Simulation summary

crystal; space group; method; E_ad (intact H₂O, r2SCAN) [eV]
(010)-oriented MnFe₆Ga₆ surface; Immm; r2SCAN; -0.48